[DFT-r2SCAN] Rh2In5 in C2/m, neutral In vacancy (12-fold site), 28-atom cell: mean outward shift of the defect site's first shell of neighbours = -0.101 Å, largest shift of a host atom = 0.659 Å
[r2SCAN+rVV10] MnLiBO3 in #174, Pd_{Li} center, 1 out of 6 (remark: not the ground state): net spin moment of the cell = 31 μB, largest spin moment on one atom = 4.295 μB
[DFT-r2SCAN] HfFe2Ge in Fm-3m: calculated smallest direct gap = 0.545 eV
[DFT-HSE06] (100)-oriented Se surface in #63, 12.4 Å thick film (remark: doubtful): work function = 4.85 eV; vs measured: Se (phase not stated): work function = 5.9 eV (clean surface in vacuum)